compound; symmetry; functional; result
CsNaHfO3; Cmcm; r²SCAN; r2SCAN gap without the coupling 4.60 eV
Sc2CoAgC; P4/mmm; r²SCAN; energy of formation -0.4 eV per atom